Calculated properties

RuMo3 (Pm-3n, no. 223), (1 0 0) slab
functional: RPBE
DFT-RPBE adsorption energy E_ads of H: -0.65 eV
OH adsorption energy (RPBE): -1.274 eV
ΔE(*H) − ΔE(*OH) (GGA-RPBE): 0.63 eV

NiCeB4 (I4/mmm, no. 139), (1 1 1) slab
functional: RPBE
DFT-RPBE adsorption energy E_ads of H: -0.53 eV

Al4NiNd (Cmcm, no. 63), (0 1 0) slab
functional: RPBE
DFT-RPBE adsorption energy E_ads of H: -0.19 eV

NiAs-type SnCu, (11-22) slab
functional: RPBE
DFT-RPBE adsorption energy E_ads of H: 0.29 eV
OH adsorption energy (RPBE): 0.22 eV
ΔE(*H) − ΔE(*OH) (GGA-RPBE): 0.07 eV

Mg7Pd2Ga2 (C2/m), (11-1) surface
functional: RPBE
DFT-RPBE adsorption energy E_ads of H: -0.06 eV

CdAu4Pd7 (P-1, no. 2), (0 0 1) slab
functional: RPBE
DFT-RPBE adsorption energy E_ads of H: -0.23 eV

IrNiBa2 (R3m, no. 160), (0001) slab
functional: RPBE
DFT-RPBE adsorption energy E_ads of H: -0.38 eV
DFT-RPBE adsorption energy E_ads of S: -2.215 eV
DFT-RPBE ΔΔE_ads(H − S): 1.84 eV

AlNi6W (P4/mmm, no. 123)
functional: RPBE
DFT-RPBE adsorption energy E_ads of H: -0.55 eV